Formula	Symmetry	Case	Method	Result
rhodium aluminide	Pm-3m	V_Rh–He complex, 8 Al and 6 Rh around the helium atom	r2SCAN	shortest helium-aluminum distance 2.52 Å; shortest helium-rhodium distance 3.02 Å; d(He–V_Rh) with the vacancy at the nearest ideal Rh site 0.00 Å
niobium trialuminide	I4/mmm	helium interstitial migration, highest-energy transition state of (001) in-plane migration, He with 3 Al and 1 Nb neighbors	r2SCAN	shortest helium-aluminum distance 1.91 Å; shortest helium-niobium distance 1.99 Å; distance from He to the nearest ideal Al lattice site 1.56 Å; He jump distance 2.31 Å